{"formula": "a free-standing (110) film of 6 cation layers cut from tetragonal (P42/nmc) ZrO2", "case": "indexed on a 3.6 × 3.6 × 5.2 Å cell, in-plane lattice relaxed, with areas as cut, bare", "xc": "one-shot HSE06 on r²SCAN+rVV10 orbitals and geometries", "remark": "this method missed its lab check; the k-mesh can miss a band edge", "average bulk-referenced IP of the two surfaces [eV]": 8.91}
{"formula": "isolated TiO2(101) slab of 4 cation layers cleaved from bulk anatase (I41/amd)", "case": "pristine surface", "xc": "HSE06 on r²SCAN+rVV10 geometries", "remark": "not checked against measurements; the k-mesh can miss a band edge", "ionisation energy I (mean of top and bottom faces) [eV]": 8.47, "E_ea averaged over the two sides [eV]": 4.59, "calculated E_g (counting any surface states) [eV]": 3.88}
{"formula": "isolated GaN(0001) slab of 4 cation planes built from the P6_3mc wurtzite phase", "case": "2×2 supercell, 3 OH⁻ adsorbed on the positive surface and as many H⁺ on the negative surface per 35 Å² cell", "xc": "r²SCAN+rVV10", "remark": "not checked against measurements; sensitive to the arrangement of H; the k-mesh can miss a band edge", "ionisation energy of the positively polarised face [eV]": 5.12, "IP (P⁻ surface) [eV]": 4.43, "depth of the conduction band minimum below the vacuum level of the positive polar face [eV]": 2.83, "electron affinity E_vac − E_C on the side with negative bound polarization charge [eV]": 2.13, "calculated E_g (counting any surface states) [eV]": 2.30}
{"formula": "isolated slab with 5 metal-atom layers built from bulk P21/c HfO2 in the (-111) orientation", "case": "each surface carrying 4 added H2O per 44 Å²", "xc": "one-shot HSE06 on r²SCAN+rVV10 orbitals and geometries", "remark": "not checked against measurements; some molecules are loosely bound and turn easily; sensitive to the arrangement of H; the k-mesh can miss a band edge", "ionization energy (IE) on the side with the higher vacuum energy [eV]": 6.24, "ionisation energy on the lower-vacuum-level side [eV]": 6.17, "electron affinity (E_vac − E_C), higher-E_vac face [eV]": 0.67, "electron affinity of the surface with the lower vacuum level [eV]": 0.60, "calculated E_g (counting any surface states) [eV]": 5.57}
{"formula": "free-standing (100) slab of polar orthorhombic (Pca21) HfO2 with 6 cation layers", "case": "polar axis c, 1×2 cell, bare, doped with 1 Al for Hf and 1 interstitial H per 51 Å² cell, dopants in the second cation layer", "xc": "r²SCAN+rVV10", "remark": "not checked against measurements; includes a lasting rearrangement of the host; the k-mesh can miss a band edge", "depth of the valence band maximum below the vacuum level of the face near the dopants [eV]": 7.92, "ionization energy (IE) on the side opposite the dopants [eV]": 7.67, "electron affinity (EA) at the face closest to the dopants [eV]": 3.62, "electron affinity (EA) at the face farther from the dopants [eV]": 3.37, "calculated E_g (counting any surface states) [eV]": 4.30}
{"formula": "free-standing (100) slab of polar orthorhombic (Pca21) Hf0.5Zr0.5O2 with 6 cation layers", "case": "unpassivated surfaces, +1.5% equibiaxial strain, polar direction c, Hf and Zr ordered in alternate layers", "xc": "HSE06 on r²SCAN+rVV10 geometries", "remark": "this method missed its lab check; it may have no barrier to the lower form; only metastable; the k-mesh can miss a band edge", "ionization energy (IE) from the bulk VBM at the face with positive polarization charge [eV]": 8.44, "IE from the bulk valence band edge (P⁻ face) [eV]": 8.61}
{"formula": "a free-standing (11-20) film of 10 cation layers cut from wurtzite (P63mc) ZnO", "case": "with 1 HCl taken up on each face per 29 Å² cell", "xc": "one-shot HSE06 on r²SCAN+rVV10 orbitals and geometries", "remark": "this method missed its lab check; sensitive to the arrangement of H; the k-mesh can miss a band edge", "average bulk-referenced IP of the two surfaces [eV]": 8.22}
{"formula": "7-cation-layer rutile (P42/mnm) GeO2(101) slab in vacuum", "case": "pristine surface", "xc": "r²SCAN+rVV10", "remark": "not checked against measurements; the k-mesh can miss a band edge", "ionisation energy I (mean of top and bottom faces) [eV]": 7.75, "E_ea averaged over the two sides [eV]": 5.50, "calculated E_g (counting any surface states) [eV]": 2.25}
{"formula": "free-standing fluorite (Fm-3m) CeO2(111) slab with 5 cation layers", "case": "each surface carrying 7 added H2O per 51 Å²", "xc": "r²SCAN+rVV10", "remark": "not checked against measurements; some molecules are loosely bound and turn easily; sensitive to the arrangement of H; the k-mesh can miss a band edge", "ionisation energy I (mean of top and bottom faces) [eV]": 5.95, "E_ea averaged over the two sides [eV]": 3.82, "calculated E_g (counting any surface states) [eV]": 2.14}
{"formula": "C2/m β-Ga2O3 as a free-standing (100) film of 6 cation layers", "case": "planes indexed in a 12.2 × 3.0 × 5.8 Å lattice, (2×1) surface mesh, loading of 2 HF/35 Å² on each face", "xc": "r²SCAN+rVV10", "remark": "the same calculation in HSE06 missed its lab check; sensitive to the arrangement of H; the k-mesh can miss a band edge", "average bulk-referenced IP of the two surfaces [eV]": 7.63}
{"formula": "unsupported 4-cation-layer slab model of the (11-20) surface of α-Al2O3 (corundum, R-3c)", "case": "clean slab, indexed to a 4.8 × 4.8 × 13.0 Å bulk cell", "xc": "one-shot HSE06 on r²SCAN+rVV10 orbitals and geometries", "remark": "this method missed its lab check; the k-mesh can miss a band edge", "average bulk-referenced IP of the two surfaces [eV]": 9.70}
{"formula": "a free-standing (100) film of 5 cation layers cut from body-centred tetragonal (P42/mnm) AlN", "case": "indexed on a 5.3 × 5.3 × 3.1 Å cell, bare", "xc": "one-shot HSE06 on r²SCAN+rVV10 orbitals and geometries", "remark": "this method missed its lab check; the k-mesh can miss a band edge", "average bulk-referenced IP of the two surfaces [eV]": 6.79}
{"formula": "free-standing (01-11) film of 6 cation layers cut from hexagonal (P-3m1) La2O3", "case": "planes indexed in a 3.9 × 3.9 × 6.1 Å lattice, (2×1) surface mesh, loading of 3 H2O/55 Å² on each face", "xc": "one-shot HSE06 on r²SCAN+rVV10 orbitals and geometries", "remark": "not checked against measurements; sensitive to the arrangement of H; the k-mesh can miss a band edge", "ionisation energy I (mean of top and bottom faces) [eV]": 6.19, "E_ea averaged over the two sides [eV]": 0.75, "calculated E_g (counting any surface states) [eV]": 5.44}